DFT results

| compound | symmetry | theory | unscreened plasma energy of free electrons [eV] | least unscreened plasma energy over polarisations [eV] | sunlight absorbed by an opaque piece [%] | daylight through a 10 nm film [%] | width of hyperbolic range [eV] | mean interband ε2 from 800 to 2500 nm |
|---|---|---|---|---|---|---|---|---|
| calcium platinum boride (CaPt12B6) | R-3m | r2SCAN meta-GGA | 3.33 | 2.94 | 44 | 26 | 0.00 | 36 |